Calculated properties

When Na2BeO2 (Ibam) (compare: mixture) is calculated with RPBE against the same mixture relaxed again, the energy in RPBE above the mixture of its competing phases is 23 meV per atom.
When Ti2B (I4/mcm) (compare: mixture) is calculated with RPBE against the same mixture relaxed again, the energy in RPBE above the mixture of its competing phases is 160 meV per atom.
We ran RPBE against the same mixture on YFe10Ge2 (Immm) (compare: mixture) and found that its energy in RPBE above the mixture of its competing phases is 28 meV per atom.
We ran RPBE against the same mixture relaxed again on orthorhombic Mo2NbN3 (Pmn21) (compare: mixture) and found that its energy in RPBE above the mixture of its competing phases is 55 meV per atom.